LiBeAs in P4/nmm, #129, (100) surface, 9.4 Å film / PBE / mean nearest-neighbour distance: 2.378 angstrom / slab thickness between the outermost nuclei: 7.734 angstrom / shortest interatomic contact: 2.193 angstrom
cubic GaAs, (110) surface, 6.0 Å film / PBEsol / mean nearest-neighbour distance: 2.458 angstrom / slab thickness between the outermost nuclei: 4.503 angstrom / shortest interatomic contact: 2.445 angstrom
ordered In0.6Ga0.4As0.2Sb0.8 in R3m, #160, (11-20) surface, 4.5 Å film / PBE / mean nearest-neighbour distance: 2.664 angstrom / slab thickness between the outermost nuclei: 3.160 angstrom / shortest interatomic contact: 2.459 angstrom
Zr2Ga in I4/mcm, #140, (101) surface, 10.5 Å film / PBEsol / mean nearest-neighbour distance: 2.769 angstrom / slab thickness between the outermost nuclei: 8.773 angstrom / shortest interatomic contact: 2.667 angstrom
Sc6Se3Te2S4, sheet / PBEsol / mean nearest-neighbour distance: 2.574 angstrom / z_max − z_min of the atomic positions: 6.495 angstrom / a: 6.613 angstrom / b-axis lattice constant: 11.46 angstrom / Te–neighbour distance averaged over the 3 closest atoms: 2.850 angstrom / S–neighbour distance averaged over the 3 closest atoms: 2.610 angstrom
4H-ZnSe, (10-10) surface, 10.4 Å film / r2SCAN / mean nearest-neighbour distance: 2.385 angstrom / slab thickness between the outermost nuclei: 9.748 angstrom / shortest interatomic contact: 2.289 angstrom
HgZrS3 in R-3c, #167, (11-20) surface, 9.9 Å film / PBEsol / mean nearest-neighbour distance: 2.407 angstrom / slab thickness between the outermost nuclei: 9.013 angstrom / shortest interatomic contact: 2.361 angstrom
CoFe, (110) film, about 8 Å thick, with Ti for the outermost Fe / PBEsol / mean nearest-neighbour distance: 2.386 angstrom / z_max − z_min of the atomic positions: 6.392 angstrom / minimum distance d_min from a substitution site to any atom in the rest of the slab: 2.455 angstrom
NiAs-type CrSb, (10-10) surface, 10.3 Å film / PBEsol / mean nearest-neighbour distance: 2.682 angstrom / slab thickness between the outermost nuclei: 9.161 angstrom / shortest interatomic contact: 2.675 angstrom
Sb2Te3 in R-3m, #166, sheet, 1 layer / PBE+D3(BJ) / mean nearest-neighbour distance: 3.016 angstrom / z_max − z_min of the atomic positions: 7.395 angstrom / a: 4.226 angstrom
ordered GaP0.6As0.4 in R3m, #160, (11-20) surface, 7.9 Å film / PBE / mean nearest-neighbour distance: 2.382 angstrom / slab thickness between the outermost nuclei: 6.669 angstrom / shortest interatomic contact: 2.346 angstrom
α-GeTe in R3m, (11-20) surface, 10.4 Å film / PBEsol / mean nearest-neighbour distance: 2.722 angstrom / slab thickness between the outermost nuclei: 8.238 angstrom / shortest interatomic contact: 2.631 angstrom